Crystal & Symmetry & System & Theory & Reduction potential vs. Li [V] & Li capacity of the first reduction step [mAh/g] \\
\hline
CsPb4LaF12 & C2/m & metal: Li & DFT-r2SCAN & 2.51 & 161 \\